| Crystal | Symmetry | Functional | Magnetization M [μB per atom] |
|---|---|---|---|
| CsTa14Si14N35 | P3, trigonal | r2SCAN | 0.00 |
| ScZr<sub>29</sub>In<sub>5</sub>CBi<sub>18</sub> | P312 | r2SCAN | 0.00 |
| Ti<sub>6</sub>Hg<sub>2</sub>PbC<sub>3</sub> | P6<sub>3</sub>/mmc | r2SCAN | 0.00 |
| AlNbI<sub>8</sub> | Cmcm | r2SCAN+rVV10 | 0.00 |
| KMoO(PO<sub>4</sub>)Cl | P4/nmm | r2SCAN+U | 0.00 |
| Tl<sub>2</sub>TeO<sub>4</sub> | P4<sub>2</sub>/mbc | r2SCAN | 0.00 |
| L12 TiAl3 | Pm-3m | r2SCAN | 0.00 |
| Hg<sub>2</sub>(BF<sub>4</sub>)F<sub>3</sub> | C2/m | HSE06+D3 | 0.00 |